Computed values

When Ru diffusion along the Σ11 (113)[1-10] symmetric tilt grain boundary in fcc Cu is calculated with GGA-PBEsol (remark: the same calculation in r2SCAN missed its lab check), the ΔE_sub of Ru relative to the most stable Ru state there is 0.00 eV and the excess energy of the Ru_Cu–V_Cu defect complex over the most favorable Ru state there is 1.05 eV.

We ran RPBE on Ru grain-boundary diffusion in fcc Ir along the Σ5 (210)[001] symmetric tilt boundary (remark: the same calculation in r2SCAN missed its lab check) and found that its ΔE_sub of Ru relative to the most stable Ru state there is 0.00 eV, its excess energy of the Ru_Ir–V_Ir defect complex over the most favorable Ru state there is 1.31 eV and its interstitial or interstitialcy Ru defect energy, with the most stable Ru state there as zero is 1.75 eV.